* otherwise H-covered Si(001)-2×1 with rebonded SB steps, reaction Al(CH3)3(g) → Al(CH3)2* + CH3* (dissociative adsorption) at two neighbouring rebonded atoms at a step's foot (bare Si and bare Si), 4.73 nm² cell: r2SCAN+rVV10 (remark: this method missed its lab check on barriers; no saddle was found; the barrier from the intact adsorbed state is unknown) activation barrier (from the start of the path) 0.00 eV
* amorphous SiO2 with 4.1 OH per nm², reaction O-SiHMe(OEt)* + H2O → O-SiHMe(OH)* + EtOH (co-reactant's ligand exchange; following O-H* + SiHMe(OEt)2 → O-SiHMe(OEt)* + EtOH; the grafted Si is bonded to one O of the surface), 1.45 nm² cell: RPBE//r2SCAN+rVV10 (remark: r2SCAN+rVV10 missed its lab check on barriers; one patch of a glass that a learned potential made) activation barrier (from the adsorbed state) 1.26 eV, transition-state energy (relative to the separated reactants) 1.06 eV, reverse barrier (from the adsorbed products) 1.02 eV